DFT results

With HISS, we obtain for intermetallic La4Sn3 [No. 148] a density of states within about 0.4 eV of the Fermi level of 0.377 states/eV per atom. With r2SCAN, we obtain for Fe9Al3O2 (iron aluminum oxide) [No. 164] a density of states within about 0.4 eV of the Fermi level of 0.651 states/eV per atom, a spin polarisation near the Fermi level of -46.25 % and a largest spin moment on one atom of 2.578 μB. With rSCAN, we obtain for V4AgAuS8 [Cm] a density of states within about 0.4 eV of the Fermi level of 0.579 states/eV per atom. Calculations on CoGaGe (cobalt gallium germanide) [No. 62] (-0.75% biaxial strain in the (001) plane) with vdW-DF-cx yield a density of states within about 0.4 eV of the Fermi level of 0.595 states/eV per atom. Calculations on intermetallic CoNiAl12 [No. 2] (+2.4% uniaxial strain along [001], other dimensions held) with r2SCAN yield a density of states within about 0.4 eV of the Fermi level of 0.381 states/eV per atom. Calculations on Hf2NiCu3AlGa [No. 156] (+1.5% biaxial strain in the (0001) plane) with PBEsol yield a density of states within about 0.4 eV of the Fermi level of 0.427 states/eV per atom, an energy relative to the unstrained cell of 6.088 meV/atom and a mean in-plane stress, positive in tension of 4.477 GPa. With PBEsol, we obtain for intermetallic TaVAl6 [No. 65] a density of states within about 0.4 eV of the Fermi level of 0.248 states/eV per atom and an energy relative to the P4/mmm order of 1.127 meV/atom. Calculations on WPO4 [No. 63] (at 15 GPa) with revTPSS (remark: doubtful: a missing or small moment may come from starting with too little spin, or none) yield a density of states within about 0.4 eV of the Fermi level of 0.517 states/eV per atom. Calculations on WVO4 (tungsten vanadium oxide) [No. 109] (+3% uniaxial strain along [100]) with r2SCAN yield a density of states within about 0.4 eV of the Fermi level of 0.364 states/eV per atom, an energy relative to the unstrained cell of 13.21 meV/atom and a uniaxial stress, positive in tension of 13.75 GPa. With r2SCAN, we obtain for intermetallic Ti2TaNbCo12 [No. 123] (+1.6% uniaxial strain along [100]) a density of states within about 0.4 eV of the Fermi level of 1.015 states/eV per atom, an energy relative to the unstrained cell of 2.217 meV/atom and a uniaxial stress, positive in tension of 4.041 GPa. With r2SCAN, we obtain for K2HfTaO6 (potassium hafnium tantalum oxide) [No. 123] (P4/mmm order with 67% unlike pairs) a density of states within about 0.4 eV of the Fermi level of 0.499 states/eV per atom and an energy relative to the Fm-3m order of 9.345 meV/atom. With PBEsol, we obtain for intermetallic Pd4In3Sn3 [No. 10] a density of states within about 0.4 eV of the Fermi level of 0.381 states/eV per atom and an energy relative to the P2/c order of -2.189 meV/atom.